trinickel silicide (Pm-3m), palladium diffusing by the vacancy mechanism, substitutional on the Ni site, paired with a Ni vacancy, chemical potentials limited by the elemental phases or spontaneous vacancy formation, competing compounds neglected
functional: optB86b-vdW on r2SCAN geometries
remark: the same calculation in r2SCAN missed its lab check; an upper bound; diffusion in real samples may be far faster
activation energy of diffusion with equilibrium vacancies, Ni-rich: 2.49 eV
activation energy of diffusion with equilibrium vacancies, Si-rich: 1.88 eV

non-crystalline In-Ga oxide of metal composition In:Ga = 1:5, O atom (bonded to 3 Ga at 1.85 to 1.90 Å), defect-free quenched configuration #5
functional: HSE06 on r2SCAN geometries
remark: such values missed their lab check; a learned potential made the glass
oxygen-17 quadrupolar coupling C_Q: 4.35 MHz

the gas-phase protolysis Mo(NH2)2F4 + NH3 → Mo(NH2)3F3 + HF
functional: transition-state theory with Eckart tunneling on PW6B95-D3(BJ)//ωB97X-D3(BJ)
remark: the same calculation in ωB97M-V missed its lab check on rates
log10 k at 100 °C (high-pressure limit, k in cm³ molecule⁻¹ s⁻¹): -21.8
log10 k at 200 °C (high-pressure limit, k in cm³ molecule⁻¹ s⁻¹): -20.1
log10 k at 300 °C (high-pressure limit, k in cm³ molecule⁻¹ s⁻¹): -19.0
log10 k at 400 °C (high-pressure limit, k in cm³ molecule⁻¹ s⁻¹): -18.1

CoCp(CO)2 adsorbed on hydroxylated bixbyite In2O3(111), with 3.4 bridging OH per nm², molecular adsorption, coverage 0.56 nm⁻²
functional: r2SCAN+rVV10
remark: a bond of the surface opens
slab deformation energy: 1.86 eV
adsorbate deformation energy: 1.60 eV
interaction term of the adsorption energy, with adsorbate and surface in their deformed geometries: -4.55 eV
nonlocal dispersion contribution to the adsorption energy: -0.67 eV

amorphous In-Ga-Zn oxide (In:Ga:Zn = 1:3:6), Ga atom (bonded to 4 O; 2.69 Å from the defect) at an O vacancy (charge +2; the missing O was bonded to 2 Ga and 1 Zn; nearest metals Ga at 1.8 Å, Zn at 1.9 Å, Ga at 2.7 Å, In at 3.1 Å and Zn at 3.1 Å)
functional: LAK on r2SCAN geometries
remark: such values missed their lab check; a learned potential made the glass
gallium-71 quadrupolar coupling C_Q: -10.8 MHz

polar orthorhombic Hf0.5Zr0.5O2 with Ti substituting for 12.5% of the cations, (001)-oriented film at 0% epitaxial strain, biaxial, one Hf14Zr14Ti4O64 special quasirandom structure, uniform switching through the Pbcm phase, oxygen ions passing through the cation planes
functional: GGA-PBEsol
remark: not checked against measurements
switching barrier Eb: 123.5 meV per formula unit
end-point energy difference of the switching path (final minus initial) at fixed dopant arrangement: 0.6 meV per formula unit
switched charge density along c divided by two (Ps): 69.2 μC cm⁻²

ZnTe (F-43m), interstitial Pt
functional: DD-RSH-CAM
remark: a lower state may be missing; a charge may not be stable; this method missed its lab check on levels
PL FWHM (300 K, electron capture, initial charge +1): 0.23 eV

amorphous Al2O3 MIM capacitor with Pt(111) electrodes, O atom (bonded to 3 Al at 1.78 to 1.84 Å; 4.8 Å into the amorphous Al2O3 from the electrode's outer plane) in a stack
functional: LAK ΔSCF on r2SCAN geometries
remark: atoms' shifts narrowly missed their lab check; one small model of the interface; the shift's zero is unsure by a few tenths of an eV
O 1s core-level shift with respect to the mean binding energy in a-Al2O3 3–5.5 Å from the metal: 0.23 eV

Al2O3 on GaN(0001), N atom (bonded to 4 Ga at 1.88 to 2.10 Å; 2.5 Å from the defect's centre; 3.6 Å into the GaN from the interface at the Ga face (0001) of GaN) at a Ga vacancy (charge -3; 6.1 Å into the GaN from the interface at the Ga face (0001) of GaN) in a stack
functional: r2SCAN ΔSCF on HSE06 geometries
remark: atoms' shifts narrowly missed their lab check; one small model of the interface; the glass has partly ordered; not converged with the cell's size
N 1s XPS chemical shift relative to the average binding energy inside defect-free GaN: -1.62 eV

wurtzite aluminium nitride (P63mc), scandium replacing aluminum complexed with a nitrogen interstitial, charge -1, Cs symmetry, local vibrational mode: the 2nd highest of 2, mainly a stretch of Al-N
functional: RPBE at r2SCAN's lattice
remark: may lie within the host's longitudinal optical band
harmonic frequency: 892 cm-1

InMe3 adsorbed on bare anatase TiO2(001), coverage 0.78 per nm², reacted: split into InCH3 (on O) and 2 × CH3 (on Ti), 2 In-C bonds opened
functional: r2SCAN+rVV10
remark: not checked against measurements; the real surface's reconstruction is left out; the surface is metastable, as it has a lower form; other products may be lower
reactive adsorption energy from the gas (negative if exothermic): -2.66 eV

molybdenum mononitride (Pnma), rhodium replacing nitrogen
functional: r²SCAN
q_Bader(Rh): -0.80 e
μ(Rh): 0 μB
trace of the relaxation volume tensor: 13.2 Å3
minimum Rh-Mo distance: 2.34 Å
minimum Rh-N distance: 2.86 Å

SiO2 on Si(001) (model 2), Si dangling bond (backed by three Si, a centre of the Pb family) with added F near the interface, 1.3 Å into the Si from interface 2
functional: HSE
remark: one site in one model; shallow levels aren't counted; a lower structure may be missing
stable defect charge state q from VBM to CBM of Si: 0.00 e

hydroxylated α-Al2O3(0001), with 15.3 bridging OH per nm², reaction O-H* + Al(acac)3 → O-Al(acac)2* + Hacac (first ligand exchange), 1.37 nm² cell
functional: HSE06-D3(BJ)//r2SCAN+rVV10
remark: crowded by its periodic images; other bonds change too
calculated band gap Eg of the thin slab with surface states at the transition-state geometry: 4.12 eV

Ag3Sn (Pmmn), cleavage on the (001) plane, D0a structure, axes b < c < a, cut between atomic planes 1.75 Å apart, with Ag and Sn outermost on both sides
functional: r2SCAN+rVV10 on r2SCAN geometries
remark: not checked against measurements
work of cleavage into two relaxed (1×1) surfaces: 1.884 J/m²
rigid decohesion energy (sum over both surfaces, no relaxation): 1.922 J/m²
ideal cleavage strength (rigid separation, estimated at the opening where the r2SCAN stress peaks): 10.3 GPa

ordered Mg0.5Zn0.5Se (P-4m2), lead replacing magnesium, ordered alloy
functional: DD-RSH-CAM
remark: a further charge may be stable
upper limit of the stable charge-state range: 2 e
q_min (lowest stable charge state): 0.00 e

N2(ads) on Mo(110) with an initial EtCp coverage of 2.3 per nm², periodic surface cell of 1.75 square nanometres
functional: r2SCAN+rVV10//rev-vdW-DF2
remark: the same calculation in rev-vdW-DF2 missed its lab check on clean surfaces
ΔE_ads (negative for stable adsorption): -1.59 eV

gaseous CrI2, name: chromium diiodide
functional: binary-encounter-Bethe (BEB) theory on G0W0 levels//ωB97X-D3(BJ)
remark: not checked against measurements
electron-impact total ionization cross section (TICS) at 10 eV: 0.0736 Å²
electron-impact total ionization cross section (TICS) at 12 eV: 1.80 Å²
electron-impact total ionization cross section (TICS) at 15 eV: 4.69 Å²
electron-impact total ionization cross section (TICS) at 20 eV: 8.20 Å²
electron-impact total ionization cross section (TICS) at 30 eV: 12.2 Å²
electron-impact total ionization cross section (TICS) at 50 eV: 14.5 Å²

product complex of the gas-phase reaction Hf(MeCp)2(CH3)2 + Si(NH2)4 → Hf(MeCp)(CH3)2(NH2) + Si(NH2)3(cyclo[C(CH3)CHCHCHCH]), singlet; second reactant: a molecular model of an amino group; surface modeled: silicon nitride
functional: PBE0-D3(BJ)//ωB97X-D3(BJ)
remark: not checked against measurements
relative enthalpy at 298 K (vs. separated reactants): 79.1 kJ mol⁻¹

Ga substituting for Ru in amorphous Ru37Ta37N26, sample mean, one value per site
functional: RPBE on r2SCAN geometries
remark: not checked against measurements; a learned potential made the glass; some hops end in hardly any well; some hops differ from the host atom's; only 1 site gave a value; sites were chosen for an easy hop of the host's atom
difference in vacancy-mediated diffusion activation energy from Ru self-diffusion, taken as barrier difference less vacancy binding energy: -0.83 eV

Si-doped Σ5 (310)[001] symmetric tilt grain boundary in bcc W, interstitial solute, N/A = 1.26 nm⁻²
functional: r²SCAN
minimum Si-W distance: 2.39 Å
q_Bader(Si solute): -0.69 e
dilation normal to the GB plane relative to the clean GB: 0.11 Å

bare Ir(111), ordered monolayer of the phosphonic acid C10H6F17O3P (R-PO(OH)2 → RPO3H* + ½ H2, R = 1H,1H,2H,2H-perfluorodecyl), 2.62 molecules per nm², 1 per cell
functional: rev-vdW-DF2
remark: this kind of calculation missed its lab check; such tilts were far too large
angle between the chain axis and the surface normal: 47 °

CdSe (F-43m), in shear on (111) along [1-10], other stresses relaxed
functional: r²SCAN
shear stress based on instantaneous area at a shear strain γ of 38.5%: 2.06 GPa

baddeleyite-type hafnium dioxide, silicon replacing hafnium complexed with an oxygen vacancy, at the O site with 3 Hf neighbors (average distance 2.08 Å), spin moment 0 μB in the -2 charge state and 1 μB in the -3 charge state, with the -2 charge state in a metastable structure
functional: HISS
remark: it has rearranged away from the named sites; one charge is never the lowest (negative U); this method missed its lab check
(2-/3-) CTL above the VBM: 5.61 eV
(2-/3-) CTL below the CBM: 0.97 eV